crystal & symmetry & case & functional & remark & result \\
\hline
surface reaction SiH3CH3(a) → CH3(a) + SiH3(a) on Si-terminated Mo3Si(110) with Cl preadsorbed at 8.9 atoms nm⁻² & - & simulation cell of 1.35 nm² in the surface plane & r2SCAN+rVV10//rev-vdW-DF2 & the same calculation in rev-vdW-DF2 missed its lab check on clean surfaces' barriers; the layer rearranges into a higher form than its reference, and a lower one may exist; it binds differently on the clean surface & difference in gas-referenced transition-state energy between the covered and clean surfaces (covered − clean) 3.38 eV \\
amorphous-phase Ga2O3 & - & O atom (bonded to 3 Ga at 1.86 to 1.95 Å) (the higher in coupling of 2 such), pristine structure from quench run 6 & LAK on r2SCAN geometries & such values missed their lab check; a learned potential made the glass & NQCC C_Q for ¹⁷O 5.75 MHz \\
C & Fd-3m & Te on C's site at the intrinsic stacking fault on (111), charge 0, relative to its site in the bulk & HSE06 on r2SCAN geometries (VASP) & not checked against measurements; a lower structure may be missing & segregation energy in a hexagonally stacked layer 0.3 Å from the fault centre -1.113 eV; segregation energy in a hexagonally stacked layer 1.8 Å from the fault centre -0.390 eV \\
CH3OH* → CH2OH* + H* on Cp-precovered Ir(111) (1.9 Cp/nm²) & - & simulation cell of 1.61 nm² in the surface plane & RPBE//rev-vdW-DF2 & the layer has a lower arrangement that the search missed; it binds differently on the clean surface; the clean surface's cell may differ in width & difference in gas-referenced transition-state energy between the covered and clean surfaces (covered − clean) 0.29 eV \\
Sn in place of one Ti atom 2.2 Å below the TiN(100) surface & - & - & RPBE on rescaled rev-vdW-DF2 geometries & the same calculation in rev-vdW-DF2 missed its lab check on pure metals & substitution energy referenced to solid α-Sn and solid Ti 7.15 eV; energy of segregation from the corresponding site 4.2 Å deep to this site (negative if favorable) 0.35 eV \\
m-zirconium oxide & - & Mg substitutional on Zr paired with a N substitutional on O, charge +2, spin 1/2, on the O site with 3 Zr at a mean 2.09 Å, about C1 symmetry, nucleus: Zr with 7 O at 2.04 to 2.47 Å, 3.54 Å from the atom with the most spin & DD-PBE0 on HSE06 geometries & the isotropic part lacks core polarization & ⁹¹Zr anisotropic hyperfine coupling constant b (A∥ = a + 2b) -0.98 MHz \\
amorphous indium gallium zinc oxide with an atomic ratio of In:Ga:Zn = 10:1:1 & - & nearest metal to an H on metal at an O vacancy holding one H (charge +1) & LAK on r2SCAN geometries & such values missed their lab check, which had only other elements; a learned potential made the glass & average absolute ¹¹⁵In quadrupole coupling constant C_Q over 15 sites occupied by In 194 MHz; minimum magnitude of the ¹¹⁵In quadrupolar coupling constant C_Q over 15 In sites 61 MHz; ¹¹⁵In nuclear quadrupole coupling constant C_Q (absolute value, maximum over 15 indium sites) 394 MHz; standard deviation (1σ) of the magnitude of the ¹¹⁵In quadrupolar coupling constant C_Q over 15 In sites 95 MHz; mean ¹¹⁵In abs(C_Q), 10 sites bonded to 4 O and 1 H 199 MHz \\
molybdenum & No. 229 & ordered alloy with Y substituting for 1 of 16 Mo atoms, neutral Mo15Y supercell, space group Pm-3m, uniaxial tension along [100], transverse stresses relaxed & r2SCAN meta-GGA & - & volume change at 1% tensile strain 0.5 %; volume change at 2.5% tensile strain 1.2 %; volume change at 5% tensile strain 2.5 %; volume change at 7.5% tensile strain 3.6 %; volume change at 10% tensile strain 4.7 %; volume change at 12.5% tensile strain 5.3 % \\
SiH2I2 on Si-terminated CoSi2(111) with 6.3 preadsorbed CH2CHCH2 per nm² & - & simulation cell of 1.12 nm² in the surface plane & rev-vdW-DF2 & the surface itself rearranges; the search may have missed a lower arrangement of the layer & I–Si bond distance in the adsorbate 2.46 Å; Si–H bond distance in the adsorbate 1.48 Å \\
hexagonal GaN (P63mc) with Ti substituting for 6.25% of the Ga atoms (2.7×10²¹ cm⁻³) & - & periodic neutral dopants, r2SCAN lattice of the undoped material, dopant site symmetry m, SOC not included & LAK on r2SCAN geometries & the same calculation in HSE06 missed its lab check; another form is close in energy, and other methods may prefer it; dopant states pin the Fermi level, so the carrier count is an estimate & optical band gap widening of the undoped host with the same number of electrons in the rigid-band model 0.511 eV; optical effective mass m*_opt from rigidly filling the undoped host's conduction band with as many electrons 0.280 m0; unscreened intraband plasma energy ħω_p of the dopant-free host with the Fermi level rigidly shifted to the same electron density 0.901 eV \\
elemental silicon & No. 227 & interstitial Ta at the perfect screw dislocation, Burgers vector 1/2⟨110⟩, line along ⟨110⟩, core structure: glide set, reconstructed with a double period, one defect per 15.4 Å of line & r2SCAN meta-GGA & - & distance between Ta and its closest neighboring atom at the core, charge 0 2.46 Å; net atomic charge of Ta at the dislocation core from Löwdin population analysis, charge state 0 0.33 e; Hirshfeld μ(Ta), core site, charge state 0 0.39 Bohr magnetons; distance of the lowest-energy site from the dislocation core centre, charge state 0 1.8 Å; excess Voronoi volume of its most stable site in the clean dislocation core, for charge state 0 1.9 % \\
fivefold site of GaF3(01-12) & - & reaction Ga(CF3COO)2* + F* → Ga vacancy + GaF(CF3COO)2(g) at a top Ga atom (originally bonded to 5 F), lateral cell area of 2.01 nm² & r2SCAN+rVV10 & not checked against measurements; a state may be metastable & desorption energy of the volatile etch product 5.58 eV \\
H/Ge(111) at a coverage of one H on every top-layer Ge atom & - & etch step (*Ge)GeF3 + HCl(g) → *GeH + GeClF3(g) (HCl breaking the last Ge-Ge back bond; once the site has reacted with 2 HF), periodic slab with a lateral area of 1.25 nm² & HSE06-D3(BJ)//r2SCAN+rVV10 & not checked against measurements & reactant adsorption energy (negative if bound) -0.33 eV \\
monoclinic HfO2 & P21/c & Ba on Hf's site next to W on Hf's site, charge -2, spin 1, about C1 symmetry, nucleus: W with 7 O at 1.94 to 2.27 Å, part of the defect and with the most spin & DD-PBE0 on HSE06 geometries & transition-metal guests' couplings missed their lab check; much of the isotropic part may be the PAW potential's error; the PAW potential made test molecules' isotropic parts too large; the orbital term is left out, and may be large; the isotropic part lacks core polarization & ¹⁸³W Fermi contact coupling a_iso -192 MHz \\
V_O near the orthorhombic Hf0.5Zr0.5O2(100)/amorphous Al2O3 interface & - & 1.3 Å into the amorphous Al2O3 from interface 1, at a site bonded to 3 Al, Fermi level at the VBM of orthorhombic Hf0.5Zr0.5O2, against O2 molecules & HSE06 hybrid DFT & one site in one model; includes a wider rearrangement of the stack; not converged with the cell's size; a lower structure may be missing; not checked against measurements & ΔEf, charge state +2 -1.29 eV \\
alpha-quartz GeO2 & P3121 & C migration by the vacancy mechanism, path: the lowest for long-range travel, on O's site, paired with a vacancy of O, charge 0 & GGA-PBEsol & not checked against measurements & activation energy for migration 2.07 eV \\
α-quartz SiO2 & P3221 & S on O's site next to Zr on Si's site, net spin 1 μB at charge +3 and 0 μB at charge +2, in a metastable form at charge +3 & HISS & it has rearranged away from the named sites; an unsure charge correction; such values missed their lab check & relaxation energy in charge state +3, from the equilibrium geometry of charge state +2 1.23 eV; Huang–Rhys factor on the q = +3 potential energy surface, starting from the q = +2 structure 32; effective phonon energy at charge +3, +3/+2 configuration coordinate 30 meV; relaxation energy in charge state +2, from the equilibrium geometry of charge state +3 1.43 eV; Huang–Rhys factor on the q = +2 potential energy surface, starting from the q = +3 structure 36; effective phonon energy at charge +2, +3/+2 configuration coordinate 33 meV \\
a-In-Zn-O (cation ratio In:Zn = 1:5) & - & Zn atom (bonded to 4 O at 1.94 to 2.03 Å) (the 2nd highest in coupling of 3 such), pristine structure from quench run 6 & r2SCAN with semicore states & such values missed their lab check; a learned potential made the glass & ⁶⁷Zn quadrupole coupling C_Q (eQV_zz/h) 14.9 MHz \\
Au & Fm-3m & Rh on Au's site at the 1/2⟨110⟩ 60° dislocation, Burgers vector 1/2⟨110⟩, line along ⟨110⟩, glide plane (111), one defect per 8.7 Å of line & RPBE on PBEsol geometries & the same calculation in r2SCAN missed its lab check in other metals & dislocation binding energy Eb (Eb > 0 means attraction) 0.04 eV \\
gas-phase ion-pair formation e⁻ + SbH(tBu)2 → SbH(tBu)⁻ + tBu⁺ + e⁻ & - & - & B2GP-PLYP-D3(BJ)//ωB97X-D3(BJ) & not checked against measurements & thermodynamic threshold energy at 0 K 7.57 eV \\
polar Pca2₁ ZrO2 with cation-site Al and anion-site H fractions of 3.12% and 1.56% respectively & - & zero stress, one Zr31AlO63H SQS supercell, coherent switching, oxygen moving across the cation planes, Pbcm pathway & r2SCAN meta-GGA & not checked against measurements & energy barrier for polarization reversal 143.2 meV per formula unit; energy of the switched state relative to the initial state, with the dopant sites unchanged 15.1 meV per formula unit; spontaneous polarization Ps (half the switched charge along c) 71.3 μC/cm2 \\
Mo5Si3 & I4/mcm & W5Si3-type structure, in tension along [001], other stresses relaxed & r2SCAN meta-GGA & - & true tensile stress σ at ε = 1% 3.42 GPa; true tensile stress σ at ε = 2.5% 8.04 GPa; true tensile stress σ at ε = 5% 14.3 GPa; true tensile stress σ at ε = 7.5% 19.1 GPa \\
adsorbate-free NiAl(110) & - & ordered monolayer of the carboxylic acid C5H10O2 (R-COOH → RCOO* + ½ H2, R = butyl), 3.46 molecules per square nanometre, with 2 in the computational cell & optB88-vdW on rev-vdW-DF2 geometries & this kind of calculation missed its lab check; such changes were mostly too negative; noisy by about 0.05 eV & WF shift vs. uncoated substrate -1.53 eV \\
Al2O3 on GaSb(001) (Ga-term.) & - & Ga atom (bonded to 2 O at 1.95 Å and 1 Sb at 2.61 Å; 0.4 Å into the GaSb from the interface) in a stack & HSE06 hybrid DFT & one small model of the interface & ground-state IAO charge of Ga 0.60 e \\
V_O–2H complex near the Al2O3/In0.5Ga0.5As(110) interface & - & a-Al2O3 region, distance d = 0.3 Å from interface 1, Al2O3 on the top In0.5Ga0.5As(110) face & HISS & one site in one model; shallow levels aren't counted; includes a wider rearrangement of the stack & q (E_VBM ≤ EF ≤ E_CBM, In0.5Ga0.5As) 2 e \\
4H-SiC(0001) with 1 ML of OH atop the surface Si atoms & - & gain peak (mostly the O-H stretch of hydrogen-bonded OH bonded to Si; the 2nd highest in wavenumber of 3 such) in the infrared difference spectrum (after less before, reacting groups only, field normal to the surface, 20 cm-1 line width) of the step O-H* + HfCl4 → O-HfCl3* + HCl, lateral cell size 1.0 nm² & r2SCAN+rVV10 & an idealized termination; the product may have lower forms & ω_harm 3524 cm-1 \\
Mg3CdTe4 & P-43m & Be on Mg's site, an ordered alloy & r2SCAN+rVV10 with HSE06 band edges & - & stable dopant charge state q (the only one) 0.00 e \\
Hf silicate Si-O scission by F⁻(aq) (cluster model SiF3-OHf(OH)3) & - & 3 additional explicit H₂O, etchant at 1 mol L⁻¹, associative reaction path & ωB97M-V/SMD//B3LYP-D4 & this method missed its lab check; includes the metal's uptake of water; the metal may hold too few waters; forms with a further bridge, which can be much lower, were left out & Gibbs energy of the third reaction intermediate (adduct) minus the summed Gibbs energies of the individual reactants at 25 °C -66.8 kJ/mol; ΔG(TS4) vs. separated reactants (Si–O cleavage, 25 °C) -30.4 kJ/mol; ΔGPC relative to isolated reactants (T = 25 °C) -48.4 kJ/mol \\
wurtzite aluminium nitride & No. 186 & Pd substitutional on Al, charge -2, spin 1/2, about Cs symmetry, nucleus: Al with 4 N at 1.81 to 1.91 Å, 3.2 Å from the atom with the most spin & r2SCAN on HSE06 geometries & - & ²⁷Al CQ -6.20 MHz; integrated spin magnetization in the atom's Voronoi volume 0.002 electrons \\
AlH on Al/Ru-terminated RuAl(110) & - & - & RPBE//rev-vdW-DF2 & the same calculation in rev-vdW-DF2 missed its lab check & E_form (ref. Al(s), H2(g)) -0.95 eV \\
diffusion of Cr along the Cu(111)–β-Si3N4(0001) coincidence boundary & - & 9:1 coincidence cell, rotation angle 0°, Si3N4 strained by -0.3% and -0.3% & GGA-PBEsol & the same calculation in r2SCAN missed its lab check; an idealized interface & diffusion barrier of the Cr_CuV_Cu pair along [-101] 1.21 eV; diffusion barrier of the Cr_CuV_Cu pair along [1-21] 1.21 eV; Em of the Cr interstitial/interstitialcy along [-101] 2.02 eV; Em of the Cr interstitial/interstitialcy along [1-21] 2.02 eV \\
Si vacancy near the Al2O3/Si(001) interface & - & 4.6 Å into the Si from interface 2, the lower (001) face of Si against Al2O3, at a site bonded to 4 Si & HSE06 hybrid DFT & one site in one model & net spin magnetic moment in charge state 0 0.00 Bohr magnetons; smallest Si-Si interatomic distance across the vacant site (charge state 0) 2.71 Å \\